Simulation summary

Ti3Ir2PdGaAl2 (Amm2) by r2SCAN -> formation energy from the elements -0.9 eV per atom
CsRbRuCl4Br2 (I-4m2) by PBEsol -> theoretical energy band gap 0.0 eV
barium ruthenium nitride Ba2RuN2 (I4/mmm) by PBEsol -> theoretical energy band gap 0.0 eV
Ba2SrCaP2O (Immm) by AM05 -> volume per atom 27 A^3/atom
Na2CdBr4 (Cmmm), -0.75% uniaxial strain along [001] by r2SCAN -> E_onset (α = 10 μm⁻¹) 4.697 eV, reflectance R at λ = 589 nm 8.986 %, n at 589 nm 1.856, optical constant k at λ = 589 nm 0.000, n at 193 nm 2.334, optical constant k at λ = 193 nm 0.427
rubidium osmium selenide Rb3OsSe4 (I4/mmm) by HSE06 -> density of electronic states g(E) within roughly 0.2 eV on either side of the Fermi level 0.166 states/eV per atom, spin polarization near the Fermi level 9.42 %, maximum local spin moment 1.259 μ_B
C48H20Cl4 (P-1), at 4 GPa by LC-ωPBE -> theoretical minimum direct energy gap 6.544 eV
ordered Ba0.5Sr0.5Ge2O3 (Amm2) by HSE06 -> formation energy from the elements -1.9 eV per atom
RhHf (Pm-3m) by WC -> density of electronic states g(E) within roughly 0.2 eV on either side of the Fermi level 0.903 states/eV per atom, Fermi-surface average of v_F 5.598 10⁵ m/s
intermetallic Co2Pt2Ni3Al7 (P4/mmm), +1% biaxial strain in the (001) plane by PBEsol -> lattice strain perpendicular to the (001) planes -1.592 %
intermetallic NiAu2 (C2/m) by PBEsol -> bulk modulus B 185 GPa
barium gallium aluminum germanide Ba2Ga3Al4Ge (P-4m2) by r2SCAN+SOC -> formation energy from the elements -0.4 eV per atom
B11 TiAu (P4/nmm), +2% biaxial strain in the (001) plane by HSE12 -> density of electronic states g(E) within roughly 0.2 eV on either side of the Fermi level 0.370 states/eV per atom, Fermi-surface average of v_F 6.289 10⁵ m/s
hafnium platinum selenide HfPtSe4 (C2/m) by GAM (remark: doubtful: it includes the strain energy of another functional's geometry) -> formation energy from the elements -0.4 eV per atom
intermetallic Ni5Cu2Au2 (Immm), -2% biaxial strain in the (001) plane by PBEsol -> volume per atom 12 A^3/atom
tantalum(IV) fluoride (TaF4) (I4/mmm) by LDA -> bulk modulus B 81 GPa